Computed values

1. BaGeP2S8 (C2/m): MACE-MPA-0 (machine-learned potential) formation energy -0.47 eV per atom
2. Sr2BiSbO6 (R-3): DFT (PBEsol) formation energy -2.15 eV per atom